DFT results

GGA-PBEsol run on α-cristobalite SiO2(101) surface with 4.9 single silanol groups per nm², band of the O-H stretch of OH bonded to Hf (the lower in wavenumber of 2 such; one mode per cell) at the reacting site after the step Hf-O-H* + SiH3(NiPr2) → Hf-O-SiH3* + HNiPr2 (earlier: HfCl4 binds at O-H and loses Cl as HCl, then H2O replaces the grafted group's Cl with OH, releasing HCl (three times)), 1.6 nm² cell (remark: such values missed their lab check in r2SCAN+rVV10; the product may have lower forms) finished: vibrational frequency in the harmonic approximation = 3711 cm⁻¹
rev-vdW-DF2 run on H-covered Si(001)-2×1, band of the Si-H stretch of SiH bonded to three Si (one mode per cell) at the reacting site after the step BH3(g) + H* → BH2* + H2(g) (at a surface Ge atom next to Si), 2.4 nm² cell (remark: the product may have lower forms) finished: vibrational frequency in the harmonic approximation = 2110 cm⁻¹
PBEsol at r²SCAN's lattice run on beta-silicon nitride [P6_3/m], C–O defect pair (C(Si)–O(N)), charge +1, Cs symmetry, local vibrational mode: the 3rd highest of 3, in a phonon gap (remark: its lab check passed, but had no case like this; may lie within the host's longitudinal optical band) finished: vibrational frequency in the harmonic approximation = 742 cm⁻¹
ωB97X-D3(BJ) run on gaseous LuF2⁺, singlet, cation of: lutetium difluoride finished: harm. freq. (mode 1/3, ascending) = 152 cm⁻¹, harm. freq. (mode 2/3, ascending) = 665 cm⁻¹, harm. freq. (mode 3/3, ascending) = 688 cm⁻¹